DFT results

α-cristobalite-like carbon dioxide (P4₁2₁2), (100) surface, 6.0 Å film by r²SCAN → surface energy 0.21 J/m2
tetragonal ordered Hf₀.₂₅Zr₀.₇₅O₂ (P4̄2m), Nb replacing Zr (site 1 of 2), 1 in 6 by GGA-PBE → lattice constant a 5.105 Å, lattice constant c 5.223 Å, mean distance from the doped site to its 4 nearest neighbours 2.019 Å, change in volume per atom -0.962 %